First-principles data

atomic silicon adsorbed as a layer on Al-terminated θ-CuAl₂(001), in-plane cell area 1.46 nm²
functional: rev-vdW-DF2
work function (8.2 per nm²): 4.70 eV
work function (13.7 per nm²): 4.66 eV
mean Bader charge per adsorbate (13.7 per nm²): -0.40 e
work function (19.2 per nm²): 4.43 eV

an isolated pair of neutral Cd and Cs atoms, lowest electronic state found, spin-unrestricted
functional: scalar-relativistic r²SCAN
expectation value of S² (2.4 Å apart): 0.76
expectation value of S² (2.6 Å apart): 0.76
expectation value of S² (2.8 Å apart): 0.76
expectation value of S² (3 Å apart): 0.75
expectation value of S² (3.25 Å apart): 0.75
expectation value of S² (3.5 Å apart): 0.75

low-density a-InGaZnO₄ (ρ = 5.53 g/cm³), In atom (bonded to 4 O and 1 H; to 4 O without the defect; 1.93 Å from the defect) at an O vacancy holding one H (charge +1; as H on metal; the missing O was bonded to 2 In and 1 Zn; nearest metals In at 1.9 Å, In at 2.0 Å, In at 3.2 Å, Zn at 3.4 Å and In at 3.4 Å)
functional: HSE06 on r²SCAN geometries
remark: such values missed their lab check, which had only other elements; a learned potential made the glass; includes a lasting rearrangement of the glass
quadrupole coupling C_Q of ¹¹⁵In: 228 MHz

gaseous GeMe2I2, name: diiododimethylgermane
functional: PBE0-D3(BJ)//ωB97X-D3(BJ)
remark: not checked against measurements; probably a little low, as the bonds to iodine come out too short
anion vertical detachment energy: 2.49 eV